DFT results

Within transition-state theory on optB88-vdW//r²SCAN+rVV10, the reaction MoF6 → MoF5* + F* on TiN(111) capped with a complete NH layer in place of the next N layer (0.93 nm² cell, gas at 10 Pa) (remark: r2SCAN+rVV10 missed its lab check on sticking probabilities; a structure isn't fully relaxed) is found to have a log10 of the reverse rate constant in s⁻¹ (250 °C) of 3.4.